Simulation summary

NaNbO3 (P4mm)
functional: HSE06 hybrid DFT
crystallographic density D_x: 4.411 g/cc
mean NN distance: 2.020 Å
lattice parameter along the a axis: 3.900 Å
unit-cell parameter c: 4.055 Å
mean distance d_avg of the 12 nearest atoms from the Na site: 2.813 Å
lab value: NaNbO3 (lueshite, Pbcm): density 4.575 g/cm³ (X-ray density)

Pd4Cu2InGa (I4/mmm)
functional: OFR2
R at 589 nm: 61.43 %
refractive index at a wavelength of 589 nm: 2.476
k (589 nm): 3.687
refractive index at a wavelength of 193 nm: 1.422
k (193 nm): 1.685

Rb2KHg3Bi2 (R-3m)
functional: HSE06 hybrid DFT
density of electronic states g(E) within roughly 0.2 eV on either side of the Fermi level: 0.588 states/eV per atom

KSbSe2 (P4/mbm)
functional: LAK
ΔH_f: -0.49 eV/atom